a mean-field microkinetic model on rev-vdW-DF2 (worse than guessing on published processes) run on thermal ALD of Ru on Ru(0001) from Ru(EtCp)(dmpd), then O2, then H2, doses: 10 Pa for 2 s then 100 Pa for 10 s then 100 Pa for 10 s, with 5 s purges, dmpd: 2,4-dimethylpentadienyl (remark: this model missed its lab check; the model has no sink for the precursor's carbon, so any that stays limits growth; no growth of Ru, with solid RuO2 favoured; that may be false, as this functional puts deposition too far uphill) finished: net Ru growth per cycle (100 °C) = 0.00 atoms/nm²